| compound | space group | system | method | result |
|---|---|---|---|---|
| LaAgIn2 | No. 63 | - | r²SCAN | mean Bader basin volume (La) 25.4 Å³; mean Bader basin volume (Ag) 24.5 Å³; mean Bader basin volume (In) 27.5 Å³ |
| HoCd3 | No. 63 | - | r²SCAN | formation energy -0.3 eV/atom |
| Ni2Rh3Ir2 | No. 2 | Ir-193 Mossbauer data | r²SCAN | isomer shift against Ir metal (Ir) 0.80 mm/s |
| C26H24MnN6O2S2 | No. 2 | - | r2SCAN+rVV10 shifted to the HSE06 gap | onset of direct absorption at 1 per μm 4.45 eV; calculated onset above band gap 1.05 eV; onset of direct absorption at 10 per μm 4.75 eV; direct absorption at 589 nm 0.00 per μm; efficiency of an ideal solar cell 0.5 μm thick by direct absorption 0.2 % |
| Cu2AlF6 | No. 58 | - | r²SCAN | net magnetic moment 0.1 μB/atom |
| C14 NdRe2 | - | - | r²SCAN | permittivity at 633 nm (ε1) -4.8; permittivity at 633 nm (ε2) 29 |
| YPt3Al2 | No. 194 | - | r²SCAN | colour CIELAB (L*) 72; colour CIELAB (a*) 5; colour CIELAB (b*) 1; colour CIELAB (C*) 6 |
| FeGaRuO6 | P-31c | - | r2SCAN+U | net magnetic moment 0.3 μB/atom |